Simulation summary

* InGaZnO<sub>4</sub> (amorphous, low density, 4.75 g/cm³), Zn atom (bonded to 4 O; 3.91 Å from the defect) at interstitial H (charge -1; as H on metal; nearest metals In at 1.8 Å, Ga at 2.7 Å, Zn at 2.8 Å, Ga at 3.1 Å and In at 3.3 Å): DFT-r2SCAN (remark: such values missed their lab check; a learned potential made the glass; usually not the lowest form at this charge) electric quadrupole interaction constant C_Q(⁶⁷Zn) -28.6 MHz, quadrupolar asymmetry parameter η<sub>Q</sub> 0.73
* PH<sub>3</sub>/α-quartz SiO<sub>2</sub>(0001) (bare, Si–O–Si-terminated), molecular adsorption, coverage 0.70 nm⁻²: ωB97M-V//r²SCAN+rVV10 (remark: not checked against measurements) energy of adsorption, negative when adsorption is favorable -0.18 eV
* bare (0001)-oriented ruthenium surface, surface Ru atom (bonded to H and 9 Ru, and to C of the adsorbate; 0.1 Å above the adsorbate-free surface's top heavy atom; one of 2 alike) beside the adsorbed product of the step Me* → CH2* + H* (earlier: Me is adsorbed alone), adsorbate coverage of 0.99 per nm²: r²SCAN+rVV10 (remark: the product may have lower forms) length of the Ru–H bond 1.84 angstrom, minimum Ru–Ru bond length 2.62 angstrom, longest Ru–Ru bond length 2.80 angstrom, surface–adsorbate Ru–C bond length 2.06 angstrom
* elementary step AlFI<sub>3</sub>* → AlI<sub>3</sub>* + F* on the Al-terminated (110) surface of γ-TiAl: harmonic transition-state theory on r²SCAN+rVV10//rev-vdW-DF2 (remark: the same calculation in rev-vdW-DF2 missed its lab check on barriers; the path may rise further; only an estimate, as no saddle converged; the slab's lower magnetic state isn't used; a reactant or product has no intact minimum; further bonds break past the saddle) log10 of the forward rate coefficient in s⁻¹ at 200 °C 2.5, log10 of the forward rate coefficient in s⁻¹ at 300 °C 4.3, log10 of the forward rate coefficient in s⁻¹ at 400 °C 5.5
* Si-I, (V<sub>Si</sub>–V<sub>Si</sub>) defect complex, lowest-energy structure taken separately for each charge: DFT-HSE06 (remark: the spin is unsure) lowest principal value of the force dipole tensor at defect charge q = 0 (positive when it dilates the crystal) -41.7 eV, intermediate principal elastic dipole component, charge 0 (sign convention: positive = expansive) -6.6 eV, elastic dipole tensor, max. principal value (q = 0, > 0 for expansion) -4.0 eV
* SiBr(CH<sub>3</sub>)<sub>3</sub>* → Si(CH<sub>3</sub>)<sub>3</sub>* + Br* on Mo(110): rev-vdW-DF2 (remark: not checked against measurements) energy change of the surface reaction, each species adsorbed on its own -1.74 eV
* bare GaAs(110), surface As atom (bonded to 3 Ga, and to Si of the adsorbate; 0.2 Å below the adsorbate-free surface's top heavy atom) beside the adsorbed product of the step SiMe3(NMe2) → SiMe3* + NMe2*, coverage 0.74 per nm²: r²SCAN+rVV10 (remark: the product may have lower forms) minimum As–Ga bond length 2.42 angstrom, longest As–Ga bond length 2.54 angstrom, surface–adsorbate As–Si bond length 2.38 angstrom
* orthorhombic Pca2₁ HfO<sub>2</sub>, in-plane cell vectors of the polar phase's (011) plane scaled by +1% biaxial strain, own orientation of lowest energy: r²SCAN+rVV10 (remark: not checked against measurements) short lattice constant of the pseudocubic cell 5.020 angstrom, intermediate pseudocubic lattice parameter 5.052 angstrom, longest cell edge in the pseudocubic setting 5.283 angstrom
* surface reaction CH<sub>3</sub>N(CH<sub>3</sub>)CH<sub>2</sub>C(CH<sub>3</sub>)(O)O(ads) + O(ads) → CH<sub>3</sub>N(CH<sub>3</sub>)CHC(CH<sub>3</sub>)(O)O(ads) + OH(ads) on Cu(111): harmonic transition-state theory on optB88-vdW//rev-vdW-DF2 (remark: the same calculation in rev-vdW-DF2 missed its lab check on barriers) base-10 logarithm of the per-site forward rate constant in s⁻¹ at 200 °C and unit coverages 4.2, base-10 logarithm of the per-site forward rate constant in s⁻¹ at 300 °C and unit coverages 6.0, base-10 logarithm of the per-site forward rate constant in s⁻¹ at 400 °C and unit coverages 7.3, log10 of the reverse rate constant in s⁻¹ at 300 °C, per site at unit coverages 5.7
* neutral Si atom interacting with a neutral Pb atom in vacuum, lowest electronic state identified: scalar-relativistic r²SCAN HOMO energy at 0.25 Å -2.47 eV, HOMO energy at 0.3 Å -3.43 eV, HOMO energy at 0.35 Å -1.71 eV, HOMO energy at 0.4 Å -1.62 eV, HOMO energy at 0.45 Å -2.58 eV, HOMO energy at 0.5 Å -2.59 eV